Calculated properties

Task: estimate the RPBE//r²SCAN+rVV10 result for a neutral Zn atom on Ga's site in N-adatom 2×2 surface of GaN(0001), covered with H (1.05 nm² simulation cell) (remark: r2SCAN+rVV10 missed its lab check; includes a rearrangement of the surface; the polar slab has an unscreened field).
Answer: segregation energy from the fifth atomic layer to the top atomic layer (a site that bears an adatom) (negative if favourable) -0.43 eV

Q: What does transition-state theory on rev-vdW-DF2//r²SCAN+rVV10 give for the reaction HfCp(NMe2)3 → C11H22HfN3* + H* (by C-H scission; HfCp(NMe2)3 = (cyclopentadienyl)tris(dimethylamido)hafnium) at a full inhibitor layer of thiophene (bound by thiophene → C4H4S*; 2.5 per nm²) on bare Ru(0001) surface (10 Pa gas pressure, 1.57 nm² cell) (remark: not checked against measurements; with estimated vibrations)?
A: The Arrhenius activation energy of the reaction from the adsorbed state (250 °C) is 0.54 eV, the log10 of the rate constant of the reaction from the adsorbed state in s⁻¹ (250 °C) is 3.1, the log10 of the reverse rate constant in s⁻¹ (250 °C) is 12.5 and the log10 of the reaction probability per collision (250 °C) is -9.1.

Q: What does rev-vdW-DF2 give for a Rh2Si(1 0 0) slab (Pnma, #62) (outer planes as cut: Si/Rh/Rh/Rh at depths of 0.0/0.3/1.1/1.3 Å, axes: 5.5 × 3.9 × 7.4 Å) (remark: not checked against measurements)?
A: The surface energy is 2.56 J/m².

Task: estimate the r²SCAN+rVV10 result for the reaction O-H* + Ru(chd)(CO)3 → O-Ru(CO)3(chd·H)* (Ru(chd)(CO)3 = tricarbonyl(1,3-cyclohexadiene)ruthenium) on OH- and NH-terminated β-Si3N4(0001) (6.0 OH/nm², 6.0 NH/nm²) (1.50 nm² periodic slab model) (remark: not checked against measurements; the slab has a lower form).
Answer: reaction energy (from the separated reactants to the adsorbed products) -0.11 eV